F$_7$Na$_2$Nb (C2/c) was studied in r2SCAN shifted to the HSE06 gap, where its optical absorption edge at 1 μm⁻¹ (direct transitions only) equals 7.02 eV, its computed absorption threshold measured from the band-gap energy equals 0.06 eV, its optical absorption edge at 10 μm⁻¹ (direct transitions only) equals 7.32 eV, its α at 589 nm (direct transitions only) equals 0.00 per μm and its ideal solar cell efficiency for a 0.5 μm thick absorber with direct absorption only equals 0.0 %.

Within r2SCAN+rVV10, C$_{14}$H$_{18}$MgO$_6$ (P2$_1$/c) is found to have an in-plane electron effective mass of 5.6 m0, an electron DOS mass m$_{de}$ of 9.7 m0, an effective density of states in the conduction band at room temperature of 7.5e+20 cm^-3, a CB1–CB2 separation of 0.00 eV, a valence-band hole effective mass of 4.3 m0 and an in-plane hole effective mass m*$_h$,∥ of 2.9 m0.

Sr4Zr3TiO12 (P-1) was studied in DFT (r2SCAN), where its electron DOS mass m$_{de}$ equals 1.8 m0, its effective density of states in the conduction band at room temperature equals 5.9e+19 cm^-3, its CB1–CB2 separation equals 0.25 eV, its valence-band hole effective mass equals 3.4 m0, its hole density-of-states effective mass equals 6.7 m0 and its effective density of states in the valence band at room temperature equals 4.4e+20 cm^-3.

Within DFT (r2SCAN), delta-NTi is found to have a DOS at the Fermi level of 0.41 per eV per atom.

Within r2SCAN+U, Co$_3$Cu$_2$Mn$_3$O$_{16}$ (Cm) is found to have a net magnetic moment μ of 0.25 μ_B/atom.

Au$_3$Cr (I4/mmm) was studied in DFT (r2SCAN), where its net magnetic moment μ equals 0.00 μ_B/atom.

HfFe2Si2 (I4/mmm) was studied in hybrid DFT (HSE06), where its computed energy band gap equals 0.00 eV.

Within DFT (r2SCAN), Cu$_4$Ga$_3$Zn$_2$ (C2/m) is found to have a heat of formation of 0.00 eV atom⁻¹.

C$_7$H$_7$NO$_6$Sr (P-1) was studied in r2SCAN+rVV10, where its dE_g/dP equals -49.3 meV/GPa, its computed change in band gap per unit volumetric strain equals 1.30 eV, its computed a$_V$ (lowest direct gap) equals 1.15 eV and its bulk modulus of elasticity equals 26.3 GPa.

ZnBeTe2 (R3m) was studied in r2SCAN+rVV10 shifted to the HSE06 gap, where its optical absorption edge at 1 μm⁻¹ (direct transitions only) equals 3.15 eV, its computed absorption threshold measured from the band-gap energy equals 0.55 eV, its optical absorption edge at 10 μm⁻¹ (direct transitions only) equals 3.83 eV, its α at 589 nm (direct transitions only) equals 0.00 per μm and its ideal solar cell efficiency for a 0.5 μm thick absorber with direct absorption only equals 2.7 %.

MgSc2Te4 (Fd-3m) was studied in r2SCAN+rVV10, where its bulk modulus equals 49 GPa.

Within DFT (r2SCAN), PdPt$_2$Te$_4$ (C2/m) is found to have a Re(ε) at 633 nm of -11 and an absorptive part ε$_2$ of the complex permittivity for 633 nm light of 19.

Within DFT (r2SCAN), Fe$_6$Ge$_2$Si (P-62m) is found to have an optical reflectivity R at 450 nm of 52 %, an optical reflectivity R at 550 nm of 60 %, an optical reflectivity R at 633 nm of 62 % and an optical reflectivity R at 650 nm of 62 %.

Mg$_4$N$_5$Pu (I4/m) was studied in DFT (r2SCAN), where its effective mass of electrons equals 2.80 m0.

119Sn Mössbauer spectroscopy of Cl$_8$Ge$_3$Sn (P1) was studied in r2SCAN+rVV10, where its Sn isomer shift relative to CaSnO$_3$ or SnO$_2$ equals 3.85 mm/s, its Mössbauer quadrupole splitting of tin equals 1.45 mm/s, its zz component of the Sn electric-field-gradient tensor in its principal axis system equals -17.2 ×10²¹ V/m² and its quadrupole asymmetry parameter for tin equals 0.29.

Within DFT (r2SCAN), Rh$_2$WZn (P4/mmm) is found to have a CIE L* of 80, an a* coordinate in CIELAB color space of 4, a b* coordinate in CIELAB colour space of -2 and a C*$_{ab}$ of 4.

Within DFT (r2SCAN), CCa$_{10}$O$_{27}$P$_6$ (P1) is found to have a mean atoms-in-molecules (AIM) charge on Ca of 1.66 e, a mean atoms-in-molecules (AIM) charge on C of 2.37 e, a mean atoms-in-molecules (AIM) charge on P of 3.86 e and a mean atoms-in-molecules (AIM) charge on O of -1.56 e.

C$_{28}$H$_{38}$Br$_2$Cu$_2$N$_2$P$_2$PtS$_2$ (P-1) was studied in r2SCAN+rVV10, where its first-neighbor distance r(H–C) equals 1.08 Å, its first-neighbor distance r(N–C) equals 1.15 Å, its distance between nearest carbon atoms equals 1.26 Å, its first-neighbor distance r(C–S) equals 1.75 Å, its first-neighbor distance r(C–P) equals 1.81 Å and its first-neighbor distance r(Cu–C) equals 1.98 Å.

Within DFT (r2SCAN), Ag$_6$BaCa$_5$ (Cmmm) is found to have a first-neighbor distance r(Ca–Ag) of 3.10 Å and a first-neighbor distance r(Ba–Ag) of 3.37 Å.

K3InBi2 (Ibam) was studied in r2SCAN shifted to the HSE06 gap + SOC, where its zero-frequency electronic refractive index equals 3.65, its ε$_{inf}$ equals 13.3, its real part of the complex refractive index at 589 nm equals 2.95, its long-wavelength birefringence equals 0.426, its birefringence at 589 nm equals 0.507 and its optical absorption edge at 1 μm⁻¹ (direct transitions only) equals 0.27 eV.

Within DFT (r2SCAN), MoPd$_6$Pt$_2$ (C2/m) is found to have a zz component of the Mo electric-field-gradient tensor in its principal axis system of 2.69 ×10²¹ V/m², a quadrupole asymmetry parameter for molybdenum of 0.74, a magnitude of e²qQ/h at the Mo site of 1.43 MHz and a highest pure quadrupole resonance frequency of molybdenum of 0.396 MHz.

Within DFT (r2SCAN), GeNb$_4$Zn (P4/mcc) is found to have a C$_{abs}$/V of a small sphere in water (400–700 nm) of 13 μm²/μm³ and a C$_{abs}$/V of a small sphere in water (700–1350 nm) of 3.9 μm²/μm³.

Within r2SCAN+U, Bi$_2$CrO$_6$Zn (P1) is found to have a saturation magnetisation μ_0M_s of 0.18 T.

Cl$_6$Fe$_2$Tl (C2) was studied in r2SCAN+U+rVV10, where its electron mass parallel to the c-axis equals 4.2 m0.

Ba2BiAlO6 (R-3m) was studied in DFT (r2SCAN), where its effective hole mass parallel to the ab plane equals 2.4 m0 and its c-axis hole effective mass equals 5.2 m0.

Within DFT (r2SCAN), Ag$_2$Ba$_3$In (Cmmm) is found to have an elastic stiffness C11 of 43.4 GPa, an elastic stiffness C12 of 13.0 GPa, an elastic stiffness C13 of 17.9 GPa, an elastic stiffness C22 of 45.0 GPa, an elastic stiffness C23 of 16.7 GPa and an elastic stiffness C33 of 39.3 GPa.

CH$_8$BN (Pnma) was studied in r2SCAN+rVV10, where its effective mass of electrons equals 0.81 m0.

Al$_4$CaPd$_6$ (P-6m2) was studied in DFT (r2SCAN), where its Re(ε) at 633 nm equals -6.1 and its absorptive part ε$_2$ of the complex permittivity for 633 nm light equals 14.

Within r2SCAN+U shifted to the HSE06 gap, Mg$_2$MnO$_6$W (R3) is found to have an optical absorption edge at 1 μm⁻¹ (direct transitions only) of 3.29 eV, a computed absorption threshold measured from the band-gap energy of 0.05 eV, an optical absorption edge at 10 μm⁻¹ (direct transitions only) of 3.45 eV, an α at 589 nm (direct transitions only) of 0.00 per μm and an ideal solar cell efficiency for a 0.5 μm thick absorber with direct absorption only of 2.2 %.

AsIrTe$_4$ (P2/m) was studied in r2SCAN+rVV10, where its mean Bader basin volume V$_{Bader}$ of Ir equals 20.3 Å³, its mean Bader basin volume V$_{Bader}$ of As equals 20.3 Å³ and its mean Bader basin volume V$_{Bader}$ of Te equals 28.5 Å³.

Within DFT (r2SCAN), AuLa$_8$Zn$_2$ (C2/m) is found to have an occupation n_5d per La atom of 2.4, a mean energy of the filled lanthanum 5d states measured from the Fermi level of -1.12 eV, an occupation n_4f per La atom of 0.1, a mean energy of the filled lanthanum 4f states measured from the Fermi level of -0.81 eV, an occupation n_5d per Au atom of 9.5 and a mean energy of the filled gold 5d states measured from the Fermi level of -5.02 eV.

Within DFT (r2SCAN), AuMg$_2$Pd$_5$ (I4/mmm) is found to have a CIE L* of 80, an a* coordinate in CIELAB color space of 2, a b* coordinate in CIELAB colour space of -2 and a C*$_{ab}$ of 2.